Simulation summary

formula & case & theory & remark & result \\
\hline
wurtzite AlN co-doped with Be (16.7% of cation sites) and Si (16.7% of cation sites) & 0 GPa, Al$_{32}$Be$_{8}$Si$_{8}$N$_{48}$ quasirandom supercell, single configuration, one polar domain & PBEsol & the same calculation in r2SCAN+rVV10 missed its lab check & d$_{33}$ 5.0 pm/V; d$_{31}$ -2.0 pm/V; d$_{15}$ -2.1 pm/V; effective thin-film piezoelectric constant d33,f, clamped in plane, along c 3.87 pm/V \\
In-substitutional P in freestanding ML InSe & - & r2SCAN+rVV10 & such values missed their lab check & (0/-) CTL above the VBM 2.23 eV; (0/-) CTL below the CBM -0.16 eV; charge-state transition energy E(0/-1) on the absolute vacuum scale -4.04 eV; (-/2-) CTL above the VBM 2.44 eV; (-/2-) CTL below the CBM -0.37 eV; charge-state transition energy E(-1/-2) on the absolute vacuum scale -3.83 eV \\
a single Ir adatom at a B step (with a triangular microfacet), with Ti in every second site of its edge, of Ir(111) & - & r2SCAN+rVV10 & this method missed its lab check on metal adatoms; the adatom is metastable, as it's lower once it enters or rearranges the surface; the added element's arrangement is assumed & E$_{ads}$(step foot) relative to the gas-phase atom (negative = exothermic) -6.684 eV \\
amorphous oxide of In and Zn in the atomic ratio 1:1 & H atom (neighbours In at 1.84 Å (which has 5 O), Zn at 1.93 Å (4 O); nearest O at 2.42 and 2.53 Å) at interstitial H (charge -1; as H on metal; nearest metals In at 1.8 Å, Zn at 1.9 Å, In at 2.5 Å, In at 2.8 Å and Zn at 2.8 Å) & r2SCAN & such values missed their lab check, which had only other elements; a learned potential made the glass; usually not the lowest form at this charge & ²H QCC (C_Q) 0.052 MHz; EFG asymmetry parameter η 0.12 \\
atomic hydrogen adsorbed on the Rh(111) surface with 2.5 preadsorbed acetylacetonate ligands per nm² & 1.57 nm² cell, acac: acetylacetonate & rev-vdW-DF2 & this method missed its lab check on clean surfaces; the clean surface's cell may differ in width & adsorption energy relative to that on the clean surface (positive = destabilized) 0.20 eV \\
clean Si(100)-p(2×2) with buckled dimers & surface Si atom (bonded to 3 Si, and to Cl of the adsorbate; 0.3 Å below the adsorbate-free surface's top heavy atom; one of 2 alike) beside reacted WOCl4 (split into Cl2OW (on Si) and 2 × Cl (on Si)), coverage 0.85 × 10¹⁴ cm⁻² & r2SCAN on r2SCAN+rVV10 geometries & other products may be lower & Si Bader charge (ground state) 0.69 e; Bader charge on core-ionised Si, counting the hole's positive charge -0.51 e; highest minus lowest initial-state Si 2p3/2 core-level shift (CLS) among like atoms 0.23 eV \\
the reaction cyclo[CH(SiH3)CHCHCHCH]* → (Cp)* + SiH3* on Si-terminated hexagonal MoSi2(10-11) & - & rev-vdW-DF2 & the surface itself rearranges & transition-state Si–C bond length for the bond being broken 2.38 Å; absolute value of the transition-state imaginary frequency, frozen slab 316 cm⁻¹; q$_{ads}$(TS), net Bader charge -0.93 e; E$_{ZPE}$(TS) − E$_{ZPE}$(IS) -0.10 eV \\
surface dissociation step CH$_{2}$C* + * → CHC* + H* on N/Ti-terminated TiN(100) & - & rev-vdW-DF2 & this method missed its lab check & transition-state energy relative to the adsorbed reactant 1.64 eV \\
amorphous oxide with a metal composition of In:Ga:Zn = 2:3:1 & hydroxyl's O at interstitial H (charge -1; with two electrons trapped on metals) & HSE06 ΔSCF on r2SCAN geometries & a learned potential made the glass; some sites may ionize in a larger cell; some sites include a lasting rearrangement of the glass; most sites are probably less stable than at charge +1 & 1σ of the O 1s CLS (N = 8 sites) 0.39 eV \\
reaction SiH2Cl2* → SiH2Cl* + Cl* on Ni/Si-terminated NiSi(111) precovered with 1.9 acac per nm² & 1.54 nm² cell, acac: acetylacetonate & optB88-vdW//rev-vdW-DF2 & the same calculation in rev-vdW-DF2 missed its lab check on clean surfaces' barriers; it binds differently on the clean surface; the clean surface's cell may differ in width; the clean surface's value is doubtful & transition-state energy relative to that on the clean surface, both referenced to the gas phase -0.26 eV \\
monoclinic HfO$_{2}$ & N$_\text{i}$ center, charge +3, C1 symmetry, local vibrational mode: the highest of 3, mainly a stretch of O-N & r2SCAN & - & mode kinetic energy fraction on the defect N 0.58; modal KE fraction (O neighbour, 1.26 Å from defect N) 0.38; modal KE fraction (O neighbour, 1.28 Å from defect N) 0.04 \\
α-cristobalite SiO$_{2}$(101) with 4.9 Q³ silanols/nm² & O atom (in C3H9O3Si; bonded to H and O; accepting an H bond from O, donating an H bond to O) of the adsorbed product of the step O-SiMe3* + O3 → O-SiMe2(CH2-OOOH)* (earlier: SiMe3(NMe2) binds at O-H and loses NMe2 as HNMe2), coverage 0.61 × 10¹⁴ cm⁻² & r2SCAN+rVV10 & the product may have lower forms & oxygen–hydrogen bond length 0.98 Å; bond distance R(O–O) 1.42 Å; H···A hydrogen-bond length (accepted from O) 1.92 Å; H-bond distance between its own H and the accepting O atom 2.17 Å; height along the surface normal, measured from the adsorbate-free slab's topmost heavy atom 1.5 Å \\
fluorine interstitial defect in a-In-Ga-O, In/Ga = 2/1 & site of a threefold-coordinated fluoride anion at charge -1, F bound to Ga at 2.11 Å and In at 2.16 and 2.22 Å, E$_{F}$ at the bottom of the conduction band, with respect to ½F$_{2}$ & DD-PBE0 & a learned potential made the glass; not checked against measurements; one site in one model & E$_{f}$ (q = -1) -2.92 eV \\
CsCl-type RhAl(110) with one surface Al vacancy per cell & 100 Å² surface cell & r2SCAN + Boltzmann transport & this method missed its lab check on pure metals; a wider cell would probably scatter more & 1 − p, with p the Fuchs specularity parameter (0 for specular reflection) 0.296; direction-averaged (ρ − ρ$_{bulk}$)·d per surface of a thick film 8.39 μΩ cm nm; dρ/d(1/t) per surface in the thick-film limit, J ∥ [001] 9.42 μΩ cm nm; dρ/d(1/t) per surface in the thick-film limit, J ∥ [1$\bar{1}$0] 7.40 μΩ cm nm; diffuse scattering cross section per defect 19.5 Å²; defect-induced increase in the resistivity-thickness product, scaled to a defect density of 1 nm⁻² 5.51 μΩ cm nm \\
fluorite CaF$_{2}$ & F$_\text{i}$ center, charge -1, atom: F with 8 F at 2.50 to 2.51 Å and 6 Ca at 2.59 Å, part of the defect & PBEsol ΔSCF on r2SCAN geometries & such values missed their lab check, which had only other elements & F 1s core-level shift relative to the perfect crystal -2.13 eV \\
5-layer stack of WSe2 in AbA CaC AcA BaB AbA stacking & stacking sequence read from the bottom up, capital letters denote anions & HSE06 on r2SCAN+rVV10 geometries & not checked against measurements & E$_{VBM}$(Γ) − E$_{vac}$ (top side) -5.205 eV; wavefunction weight on layer 1 from the bottom at the valence band edge E$_{v}$ 10 %; wavefunction weight on layer 2 from the bottom at the valence band edge E$_{v}$ 34 %; wavefunction weight on layer 3 from the bottom at the valence band edge E$_{v}$ 37 %; wavefunction weight on layer 4 from the bottom at the valence band edge E$_{v}$ 16 %; wavefunction weight on layer 5 from the bottom at the valence band edge E$_{v}$ 3 % \\